Computed values

## LaCoNiAs2 in I-4m2
PBEsol results
enthalpy of formation: -0.8 eV atom⁻¹

## orthorhombic Ca2HfO4 (100) in Pbam, thickness t = 5.7 Å
HSE06 results
electron affinity χ: 2.9 eV

## UNi4Zn in F-43m
HLE17 results
near-Fermi-level density of states (DOS, window half-width ≈ 0.4 eV): 1.881 states/eV per atom

## orthorhombic LAO in Imma, Ge substituting for Al (GeAl), dopant: Ge, 12.5%
r2SCAN results
lattice parameter along the a axis: 5.380 Å
b lattice parameter: 7.558 Å
unit-cell edge length c: 5.383 Å
average nearest-neighbor distance at the 6-coordinate dopant site: 1.880 Å
relative change in mean atomic volume: 0.352 %

## tetragonal BaRhAl6 in P4/mmm, neutral vacant Al site (VAl) (next to 3 Al and 2 Rh), 32-atom host supercell
optPBE-vdW results
near-Fermi-level density of states (DOS, window half-width ≈ 0.4 eV): 0.445 states/eV per atom

## LaPt6Ga4 in P-6m2, neutral Pt vacancy (11-fold site), 33-atom cell
r2SCAN results
mean outward relaxation of the nearest neighbours around the defect: -0.052 Å
maximum displacement of a host atom from its unrelaxed position: 0.283 Å

## SnPt3S2Se6, sheet
BEEF-vdW results
remark: doubtful
electron affinity χ: 4.9 eV

## hexagonal ordered HfAs0.5P0.5 in P63/mmc, neutral antisite As on the P sublattice (AsP), 32-atom host supercell
SOGGA11 results
near-Fermi-level density of states (DOS, window half-width ≈ 0.4 eV): 0.275 states/eV per atom

## orthorhombic MgHg2Te3 in Imm2
HSEsol results
calculated largest eigenvalue gap in the neighborhood of the Fermi level: 0.905 eV
calculated energy of the lowest unoccupied state relative to the highest occupied state: 0.905 eV

## orthorhombic La2CoPtGe4 (010) in Amm2, thickness t = 4.3 Å
HSE06 results
remark: doubtful: it includes the strain energy of another functional's geometry
surface energy γ: 1.2 J m-2

## triclinic cobalt pyroarsenate in P1, neutral F interstitial (F_i), 33-atom host supercell
PBEsol results
remark: not the ground state
net μ_spin per cell: 19 Bohr magnetons
maximum atom-resolved spin moment: 2.664 Bohr magnetons

## trigonal BaTlAs in P3m1, Cd substituting for Tl (CdTl), 1 out of 9
r2SCAN results
calculated energy of the lowest unoccupied state relative to the highest occupied state: 0.000 eV